Computed values

At the r²SCAN on r²SCAN+rVV10 geometries level, an N atom (bonded to N and O) of intact adsorbed N2O on hydroxylated m-HfO₂(1̄11) with terminal and bridging OH coverages of 2.3 and 2.3 nm⁻² (adsorbed at an areal density of 0.76/nm²) shows a Bader atomic charge q(N) in the electronic ground state of -0.08 e.
At the PBE0-D3(BJ)//ωB97X-D3(BJ) level, the gas-phase dissociative electron attachment e⁻ + BCl3(NCMe) → BCl3⁻ + MeCN (NCMe: acetonitrile) (remark: not checked against measurements) shows a reaction threshold energy from thermochemistry at 0 K of -0.19 eV.